Computed values

| Compound | Case | Theory | Remark | (0/-1) charge transition level above the VBM of amorphous InGa3Zn2O8 [eV] | Depth of the (0/-1) defect level below the conduction band edge of amorphous InGa3Zn2O8 [eV] | (0/-1) charge transition level above the VBM of amorphous Al2O3 [eV] | Depth of the (0/-1) defect level below the conduction band edge of amorphous Al2O3 [eV] |
|---|---|---|---|---|---|---|---|
| N on O's site near the interface of amorphous Al2O3 on amorphous InGa3Zn2O8 | 5.2 Å into the amorphous Al2O3 from interface 1, at a site bonded to 4 Al | HSE06 | one site in one model; this method missed its lab check | 2.24 | 0.62 | 1.88 | 3.55 |